Simulation summary

[HSE06] interfacial N dangling bond backed by two Ga and one Al, with F added, in Si3N4 on the polar faces of Al0.25Ga0.75N, 1.1 Å into the Al0.25Ga0.75N from interface 2, the N face, (000-1), of Al0.25Ga0.75N against Si3N4 (remark: one site in one model; a lower structure may be missing; the passivant doesn't stay bonded at the defect; the defect moves or rebonds away from this site; this method missed its lab check): 0/-1 CTL relative to the Al0.25Ga0.75N VBM = 1.90 eV, -1/-2 CTL relative to the Al0.25Ga0.75N VBM = 1.99 eV
[HISS] near-interface interstitial H atom in the Al2O3-on-Al0.25Ga0.75N(0001) stack, 2.1 Å into the amorphous Al2O3 from interface 2, the N face, (000-1), of Al0.25Ga0.75N against Al2O3, bonded to 1 O at charge +1, bonded to 2 Al at charge -1 (remark: one site in one model; its depth differs with its charge; the same calculation in HSE06 missed its lab check): +1/-1 CTL relative to the Al0.25Ga0.75N VBM = 3.27 eV
[HSE06] Ga-site vacancy close to the interface of SiO2 on the polar Al0.25Ga0.75N faces, 5.8 Å into the Al0.25Ga0.75N from interface 1, the metal face, (0001), of Al0.25Ga0.75N against SiO2, at a site bonded to 4 N (remark: one site in one model; a metastable level; the defect moves or rebonds away from this site; not converged with the cell's size; a broken-symmetry spin state; this method missed its lab check): +2/+1 CTL relative to the Al0.25Ga0.75N VBM = 1.43 eV, depth of the (+2/+1) level below the Al0.25Ga0.75N conduction band minimum = 2.28 eV, thermodynamic charge-state transition energy (+2/+1) measured from the valence band top of amorphous SiO2 = 2.33 eV, (+2/+1) charge transition level below the CBM of amorphous SiO2 = 5.14 eV